DFT results

Formula & Space group & Case & Functional & Result \\
\hline
monoclinic Ge2BiSb3Te8 & Pm & (001) in-plane biaxial strain of -2.4% & rev-vdW-DF2 & strain energy per atom 8.591 meV per atom; average in-plane stress (tensile positive) -1.733 GPa \\
tetragonal ordered InAs0.5P0.5 & P-4m2 & (001) in-plane biaxial strain of -2.4% & DFT (PBEsol) & strain energy per atom 8.218 meV per atom; average in-plane stress (tensile positive) -2.105 GPa \\
tetragonal ZrWTe8 & P422 & (110) in-plane biaxial strain of -2% & PET-MAD-S 1.6 (machine-learned potential) & strain energy per atom 5.191 meV per atom; average in-plane stress (tensile positive) -1.427 GPa \\
orthorhombic Sc3Fe2Si3 & Cmcm & sheared by +1.12% between the [100] and [010] axes & PET-OMat-S (machine-learned potential) & strain energy per atom 0.537 meV per atom; shearing stress 1.010 GPa \\
orthorhombic K4PbI6 & Pbam & under uniaxial strain of +3% in the [001] direction & DFT (LDA) & strain energy per atom 2.441 meV per atom; σ_uniaxial (tensile > 0) 0.693 GPa \\
monoclinic ordered Sc0.5In0.5N & C2/m & under uniaxial strain of -0.8% in the [001] direction & DFT (PBE) & strain energy per atom 0.703 meV per atom; σ_uniaxial (tensile > 0) -2.133 GPa \\
Ge2ZrTiO6 & R3m & -2.4% uniaxial strain along [0001] & DFT (PBE) & strain energy per atom 2.694 meV per atom; σ_uniaxial (tensile > 0) -2.495 GPa \\
zinc-blende cadmium selenide & F-43m & (111) in-plane biaxial strain of +1.5% & DFT (r2SCAN) & strain energy per atom 3.428 meV per atom; average in-plane stress (tensile positive) 1.266 GPa \\